## an extra Co atom in silicon-rich hydrogenated amorphous silicon nitride (SiN:H) with 13% H, charge +3, Fermi level at mid-gap, mean over cells' lowest sites
r2SCAN+rVV10 on r2SCAN geometries results
remark: not checked against measurements; the glass is a bond-switching model; charge or spin leaves the guest in some cells; an electronic state is unsure
dissolution energy relative to bulk Co: 4.88 eV
solution energy referenced to the isolated Co atom: -0.01 eV

## TiSi2 (titanium silicide) (Cmcm, #63), Ru at an interstitial site
PBEsol on r2SCAN geometries results
remark: not checked against measurements
dissolution energy of Ru, referenced to bulk Ru: 1.16 eV

## La2Si2O7 glass, one Kr atom, most favorable site in one cell, center to nearest glass atom 2.49 Å before insertion, shortest contact after insertion 2.70 Å for Kr–O
r2SCAN on r2SCAN+rVV10 geometries results
remark: not checked against measurements; a learned potential made the glass
gas insertion energy E_ins (w.r.t. the free gas, negative for binding): 1.46 eV

## ZrSi2 (zirconium silicide) (Cmcm, #63), carbon trapped by the silicon vacancy, the lowest of the inequivalent Si sites, C next to 2 Si, including the vacancy's formation, C taken from diamond, removed Si referred to the pure element
r2SCAN+rVV10 on rescaled r2SCAN geometries results
remark: not checked against measurements
solution energy without ZPE correction: 2.01 eV

## added Bi atom in a-Ta50N32O18, initially placed in the largest voids and relaxed, averaged over sites
r²SCAN results
remark: not checked against measurements; a learned potential made the glass
dissolution energy relative to bulk Bi: 2.08 eV

## Mo2N (molybdenum nitride) (I41/amd, #141), K on the Mo site
optB86b-vdW on r2SCAN geometries results
remark: not checked against measurements; the host's order may not be its lowest; the perfect host can distort, which makes this less sure
dissolution energy of K with elemental bulk K and Mo as reference states: 2.92 eV

## TiSi (Pnma), Os on Ti's site, rich limits set by the pure elements or spontaneous vacancies, ignoring other compounds
PBEsol on r2SCAN geometries results
remark: not checked against measurements
solution energy of Os under Ti-rich conditions, relative to bulk Os: 2.12 eV
solution energy of Os under Si-rich conditions, relative to bulk Os: 0.41 eV

## Ta2C (tantalum carbide) (P-3m1, #164), Pt at an interstitial site
optB86b-vdW on r2SCAN geometries results
remark: not checked against measurements
dissolution energy of Pt, referenced to bulk Pt: 4.99 eV

## RhAl (Pm-3m), K on Al's site, rich limits set by the pure elements or spontaneous vacancies, ignoring other compounds
PBEsol on r2SCAN geometries results
remark: not checked against measurements
solution energy of K under Rh-rich conditions, relative to bulk K: 3.26 eV
solution energy of K under Al-rich conditions, relative to bulk K: 5.20 eV

## TiC (Fm-3m), La on Ti's site
RPBE on r2SCAN geometries results
remark: not checked against measurements
dissolution energy of La with elemental bulk La and Ti as reference states: 6.83 eV

## WSi2 (tungsten silicide) (I4/mmm, #139), Os on the Si site
PBEsol on r2SCAN geometries results
remark: not checked against measurements; may not be converged with the cell's size
dissolution energy of Os with elemental bulk Os and Si as reference states: 3.87 eV

## Re (P63/mmc, #194), substitutional Os impurity
r²SCAN results
remark: not checked against measurements
dissolution energy of Os, referenced to bulk Os: -0.28 eV